Calculated properties

Compound	Symmetry	Theory	Near-Fermi-level density of states (DOS, window half-width ≈ 0.4 eV) [states/eV per atom]
HfTiNbTe6	Cm, monoclinic	r²SCAN+rVV10	0.503